Computed values

Task: estimate the transition-state theory on rev-vdW-DF2//r2SCAN+rVV10 result for the reaction O-H* + MoCl5 → O-MoCl4* + HCl at a full inhibitor layer of tris(dimethylamino)(methyl)silane (bound by SiMe(NMe2)3 + H* → SiC5H15N2* + C2H7N; 1.4 per nm²), less one molecule per cell, on a-SiO2 with a surface OH coverage of 4.1 per nm² (A = 1.45 nm², P = 10 Pa) (remark: not checked against measurements; one patch of a glass that a learned potential made; the slab has a lower form; with estimated vibrations).
Answer: Arrhenius activation energy of the reaction from the adsorbed state at 400 °C 0.72 eV, log10(k/s⁻¹) from the adsorbed state at 400 °C 7.8, decadic logarithm of the reverse reaction rate constant, k in s⁻¹, at 400 °C 9.3, Arrhenius activation energy for desorption of the gaseous product at 400 °C 0.23 eV, log10 of the desorption rate constant of the gaseous product in s⁻¹ at 400 °C 12.6 and log10 of the reaction probability at 400 °C -2.5

Q: What does HISS give for an O vacancy near the interface of amorphous Al2O3 on ZnO(11-20) (3.8 Å into the ZnO from interface 1, total charge +1, reaction: H in the O vacancy → the vacancy + H on a nearby anion) (remark: one path at one site in one model; the products have a lower arrangement; not checked against measurements)?
A: The reverse activation energy is 1.34 eV and the reaction energy is 0.98 eV.

Task: estimate the r2SCAN+rVV10 result for a nonpolar o-phase (Pbcn) ZrO2 (110) film with 4 layers of metal ions and vacuum on both sides (5.0 x 5.6 x 5.2 Å reference cell for hkl, uncovered surfaces) (remark: not checked against measurements; the Pbcn crystal isn't quite a minimum; it may have no barrier to the lower form; only metastable).
Answer: mean cation–O bond length for 2-coordinate O at the surface 2.00 Å, average q_Bader of surface O bound to 2 cations -1.25 e, mean cation–O bond length for 3-coordinate O at the surface 2.13 Å, average q_Bader of surface O bound to 3 cations -1.32 e, mean cation–O bond length for 4-coordinate O at the surface 2.18 Å and average q_Bader of surface O bound to 4 cations -1.37 e

Q: What does optB88-vdW//rev-vdW-DF2 give for CH3CO* + O* -> CH2CO* + OH* on Ir (111) (remark: not checked against measurements)?
A: The ΔE_rxn (species adsorbed separately) is 0.58 eV.

Task: estimate the r2SCAN result for a near-interface hydrogen interstitial in SiO2/4H-SiC(1-100) (2.0 Å into the 4H-SiC from interface 1, bonded to 1 C + 1 Si at charge +1, bonded to 1 C at charge -1) (remark: one site in one model; a metastable level in HSE06; the same calculation in HSE06 missed its lab check).
Answer: ε(+1/0) − E_VBM, 4H-SiC 1.42 eV and ε(0/-1) − E_VBM, 4H-SiC 1.18 eV

Task: estimate the HISS result for interstitial O in a non-crystalline In-Ga-Zn mixed oxide (In:Ga:Zn = 4:1:1 by moles of metal) (at a site where it rests at charge 0 as a peroxide ion, with O bonded to Ga at 1.89 Å, In at 2.26 Å, and O bonded to Zn at 1.98 Å, In at 2.21 Å, Ga at 2.21 Å) (remark: a learned potential made the glass; not checked against measurements, and a related check on crystals missed; a single hole may be bound too weakly; one site in one model; includes a lasting rearrangement of the glass).
Answer: effective U parameter (correlation energy) 0.23 eV

Q: What does B2GP-PLYP-D3(BJ)//ωB97X-D3(BJ) give for the unimolecular decomposition of PH2(OH)(g) to PH(OH)(g) and H(g) (remark: not checked against measurements)?
A: The D_0 is 3.15 eV.

Q: What does ωB97M-V//ωB97X-D3(BJ) give for gaseous NbOCl3 (name: trichlorooxoniobium)?
A: The cation energy change on optimisation from the neutral molecule's geometry is -0.48 eV and the E(anion, optimized) − E(anion, neutral geometry) is -0.58 eV.